Computed values

Task: estimate the PBEsol result for YGa4 (Imma) (remark: doubtful).
Answer: density of electronic states g(E) within roughly 0.2 eV on either side of the Fermi level 0.304 states/eV per atom